Calculated properties

Dy₅S₇(101) slab (space group C2/m), terminated by S over S, S and Dy; r2SCAN meta-GGA; vacuum work function: 3.87 eV
ZnPt₂AuO₆(010) slab (space group Cmmm), terminated by a half-occupied layer of ZnAu over 2 O; r2SCAN meta-GGA; vacuum work function: 4.10 eV
Ba₂NiIrIn₄(100) slab (space group Amm2), terminated by a half-occupied layer of In over In and BaIr; r2SCAN meta-GGA; vacuum work function: 4.13 eV
HfPtAl(101̄0) slab (space group P6̄2m), terminated by Hf over Pt; r2SCAN meta-GGA; vacuum work function: 3.88 eV
ZnIn₄Ga(100) slab (space group I422), terminated by ZnGa over 2 In; r2SCAN meta-GGA; vacuum work function: 4.22 eV
niobium monophosphide(101̄1) slab (space group P6̄m2), terminated by Nb over P; r2SCAN meta-GGA; vacuum work function: 3.59 eV
La₃Ag₄Si₂(313̄) slab (space group C2/m), terminated by La₃Ag₄Si₂ over La₃Ag₄Si₂; r2SCAN meta-GGA; vacuum work function: 3.42 eV
Ta₃Ni₂Si(110) slab (space group Fd3̄m), terminated by Ni over 2 Ta; r2SCAN meta-GGA; vacuum work function: 4.07 eV